Task: estimate the PBEsol result for TaFe6Ga in P4/mmm, no. 123.
Answer: net spin moment 1.42 Bohr magnetons per atom

Task: estimate the RPA@r2SCAN result for ordered Sc0.2In0.4Al0.2Ga0.2N in Cm, no. 8.
Answer: formation enthalpy -0.74 eV atom⁻¹

Task: estimate the PET-MAD-S 1.6 (machine-learned potential) result for Zr6AlCrO2 in Amm2 (at 2 GPa).
Answer: volume 16.6 A^3/atom

Task: estimate the HSE06 result for plutonium monosilicide in Pm-3m, no. 221.
Answer: D(E) averaged from about 0.2 eV below to about 0.2 eV above EF 1.545 states/eV per atom, spin polarization near the Fermi level 67.58 %, maximum spin magnetic moment on a single atom 4.965 μ_B and relative energy vs. the Pnma polymorph 751.8 meV per atom

Task: estimate the r2SCAN+D3(BJ) result for MgHg5S6 in R32 (remark: doubtful: it includes the strain energy of another functional's geometry).
Answer: formation enthalpy -0.40 eV atom⁻¹

Q: What does r2SCAN+D3(BJ) give for HfSnS4 in C2/m, no. 12?
A: The hole effective mass (harmonic mean over directions) is 0.789 m₀.

Task: estimate the PET-OMat-S (machine-learned potential) result for ZrAgSi2 in P4/nmm, no. 129.
Answer: lowest optical phonon frequency at Γ (imaginary shown as negative) 67.96 cm^-1

Q: What does PBEsol give for Au2InSn4 in R-3m, no. 166?
A: The Voigt–Reuss–Hill shear modulus is 13.41 GPa, the E_Hill is 37.71 GPa, the C11 is 83.62 GPa, the C12 is 58.83 GPa, the C13 is 59.07 GPa and the C33 is 80.72 GPa.

Task: estimate the r2SCAN result for PbBiAsO5 in P-1.
Answer: formation enthalpy -1.43 eV atom⁻¹

Q: What does HSE06 give for Sc2FeZn4Ge2 in I4/mmm, no. 139 (spins alternating (110) planes)?
A: The net spin moment is 0.00 Bohr magnetons per atom.

Q: What does r2SCAN+rVV10 give for Cu3HgTe4 in P-43m, no. 215?
A: The D(E) averaged from about 0.2 eV below to about 0.2 eV above EF is 0.552 states/eV per atom.

Q: What does MGGAC give for Hf2CSe in P63/mmc (+2.4% biaxial strain in the (0001) plane, other dimensions held)?
A: The D(E) averaged from about 0.2 eV below to about 0.2 eV above EF is 0.176 states/eV per atom.